Simulation summary

1. h-boron nitride, C replacing B (C_B), at the measured lattice, charge 0, spin 1/2, about C3v symmetry, nucleus: B with 3 N at 1.44 to 1.45 Å, 2.49 Å from the atom with the most spin, mean of 6 alike: HSE06 ¹¹B nuclear quadrupole coupling eQV_zz/h 3.46 MHz, asymmetry parameter η 0.10, Voronoi spin population of the atom 0.032 electrons, integrated s spin density inside the atomic PAW sphere 0.001 electrons, integrated p spin density inside the atomic PAW sphere 0.016 electrons